{"formula": "(101) surface of α-cristobalite SiO2 with a single-silanol density of 4.9 nm⁻²", "case": "C atom (in C4H8O; bonded to 2 H and 2 C; one of 2 alike) of reacted butanal (turned into C4H9O2 (with OH from the slab, on Si)), coverage = 0.61/nm2", "xc": "HSE06 ΔSCF on r2SCAN+rVV10 geometries", "remark": "not checked against measurements; other products may be lower", "core-level C 1s binding-energy shift (relative to C bonded to 2 H and 2 C in gaseous butanal, a mean over 2 such atoms) [eV]": -0.88}